Compound	Symmetry	System	Method	Remark	Result
Sr3CaAl8	P3m1	neutral Sr vacancy (next to 12 Al and 4 Sr), 36-atom cell	r2SCAN meta-GGA	-	density of states within about 0.4 eV of the Fermi energy 0.461 states/eV per atom
hexagonal WRh3	P6_3/mmc	Ag_Rh, site fraction 1/18	HSE06 hybrid DFT	-	density of states within about 0.4 eV of the Fermi energy 0.502 states/eV per atom
orthorhombic Fe4RuCoAl6	Cmmm	-	DFT (PBEsol)	-	density of states within about 0.4 eV of the Fermi energy 0.876 states/eV per atom; spin polarization near the Fermi level -51.06 %; largest single-site spin moment (m_max) 1.200 μ_B; energy relative to the composition-weighted average of Fe5CoAl6 and Ru5CoAl6 in their Cmmm forms 1.010 meV per atom
trigonal TaNbSi3C5	P3m1	Hf_Ta, site fraction 1/4	r²SCAN+SOC	-	density of states within about 0.4 eV of the Fermi energy 0.288 states/eV per atom
tetragonal Hf3TaRu2	P4/mmm	-	DFT (PBEsol)	-	density of states within about 0.4 eV of the Fermi energy 0.637 states/eV per atom
trigonal In5BN3P3	P3m1	Mg_In (site 4 of 5), 20% Mg substitution	SCAN	-	density of states within about 0.4 eV of the Fermi energy 0.276 states/eV per atom
trigonal Ge3Si2C	P3m1	Si_Ge^× (next to 1 C), 54-atom supercell	DFT (PBEsol)	-	density of states within about 0.4 eV of the Fermi energy 0.135 states/eV per atom
orthorhombic Ni2Cu5Al	Pbam	Al_Ni^×, 32-atom supercell	HSEsol	-	density of states within about 0.4 eV of the Fermi energy 0.271 states/eV per atom
monoclinic Y8C4Bi	C2/m	-	HSE06 hybrid DFT	-	density of states within about 0.4 eV of the Fermi energy 0.564 states/eV per atom
Ti3Co3NiPtAl2	Cm	-	DFT (PBEsol)	-	density of states within about 0.4 eV of the Fermi energy 0.819 states/eV per atom; spin polarization near the Fermi level 3.33 %; largest single-site spin moment (m_max) 0.698 μ_B; energy relative to the composition-weighted average of Ti3Co3Pt2Al2 and Ti3Co3Ni2Al2 in their C2/m forms 1.494 meV per atom
rhombohedral Mg2NiCu3	R-3m	Va_Cu^×, 24-atom supercell	DFT-LDA	-	density of states within about 0.4 eV of the Fermi energy 0.416 states/eV per atom
tetragonal Ta8W	I4/mmm	W_Ta^× (14-fold site), 27-atom supercell	r2SCAN meta-GGA	-	density of states within about 0.4 eV of the Fermi energy 1.126 states/eV per atom
tetragonal MgTiGa2	P4/mmm	Sn_Mg, site fraction 1/8	MS-B86bl	-	density of states within about 0.4 eV of the Fermi energy 0.443 states/eV per atom
tetragonal ZnNi2Se4	I4_1/amd	In_Zn, site fraction 1/4	HSE12	-	density of states within about 0.4 eV of the Fermi energy 0.460 states/eV per atom
rhombohedral V3Fe3Al2	R3m	Va_Fe^× (site 3 of 3), 32-atom supercell	r²SCAN+rVV10	doubtful	density of states within about 0.4 eV of the Fermi energy 0.477 states/eV per atom; spin polarization near the Fermi level -26.46 %; total magnetization of the cell 13.75 μ_B; largest single-site spin moment (m_max) 1.853 μ_B
tetragonal CoPd2Ni2	I4/mmm	H_i^×, 25-atom supercell	DFT (PBEsol)	-	density of states within about 0.4 eV of the Fermi energy 1.277 states/eV per atom; spin polarization near the Fermi level -62.40 %; total magnetization of the cell 18.76 μ_B; largest single-site spin moment (m_max) 1.945 μ_B
tetragonal NbWGe2Si2	P4mm	Va_Nb^×, 24-atom supercell	HISS	-	density of states within about 0.4 eV of the Fermi energy 0.265 states/eV per atom
tetragonal Ti4AgIn3	I4/mmm	Va_Ag^×, 32-atom supercell	HSE06 hybrid DFT	-	density of states within about 0.4 eV of the Fermi energy 0.706 states/eV per atom
tetragonal MgNbPd6	P4/mmm	Mo_Nb, site fraction 1/4	r²SCAN+SOC	doubtful	density of states within about 0.4 eV of the Fermi energy 0.461 states/eV per atom
tetragonal MoNi2Si2	P4/mbm	Si_Mo^×, 30-atom supercell	DFT (PBEsol)	-	density of states within about 0.4 eV of the Fermi energy 0.310 states/eV per atom
tetragonal PbOsO3	I4_1/amd	-	r2SCAN meta-GGA	-	density of states within about 0.4 eV of the Fermi energy 0.549 states/eV per atom
rhombohedral Y2InN	R-3m	C_N, site fraction 1/7	r2SCAN meta-GGA	-	density of states within about 0.4 eV of the Fermi energy 0.484 states/eV per atom
tetragonal Ta4CuGa	P4/mcc	Cu_Ga^×, 24-atom supercell	DFT (PBEsol)	-	density of states within about 0.4 eV of the Fermi energy 0.754 states/eV per atom
orthorhombic Ta3W2Mo	Cmmm	Ta_W^× (site 2 of 3), 36-atom supercell	r²SCAN+SOC	-	density of states within about 0.4 eV of the Fermi energy 0.765 states/eV per atom
tetragonal In6GaBi	P4/mmm	Bi_Ga^×, 32-atom supercell	HSE06 hybrid DFT	-	density of states within about 0.4 eV of the Fermi energy 0.442 states/eV per atom
orthorhombic La4Cu3S4O4	Fmm2	La_i^×, 30-atom supercell	vdW-DF-cx+U	-	density of states within about 0.4 eV of the Fermi energy 0.142 states/eV per atom
triclinic Ba2Mg3Si4	P-1	Ga_Si (site 2 of 4), site fraction 1/16	DFT (PBEsol)	-	density of states within about 0.4 eV of the Fermi energy 0.289 states/eV per atom
orthorhombic CeCoSi2	Cmcm	Ge_Si (3-fold site), site fraction 1/16	SOGGA	doubtful: the result may have an error that comes from the set-up or the analysis	density of states within about 0.4 eV of the Fermi energy 1.135 states/eV per atom
rhombohedral Zr3Ti4N7	R-3m	substitutional vanadium impurity at the Zr site (site 2 of 2), 16.7% V substitution	DFT (PBEsol)	-	density of states within about 0.4 eV of the Fermi energy 0.410 states/eV per atom
cubic IrSn2	Fm-3m	Co_Ir, site fraction 1/8	DFT (PBEsol)	-	density of states within about 0.4 eV of the Fermi energy 0.466 states/eV per atom
hexagonal Ni6AuIn4Bi	P-6m2	Sn_In (site 2 of 3), site fraction 1/12	BEEF-vdW	-	density of states within about 0.4 eV of the Fermi energy 0.607 states/eV per atom
Ca2Nb3O8	C2/m	Bi substituting for Nb (site 2 of 2), 1 in 6	r2SCAN meta-GGA	doubtful: the average over energy may be far from the value at the Fermi level itself, and can even change the other way	density of states within about 0.4 eV of the Fermi energy 0.224 states/eV per atom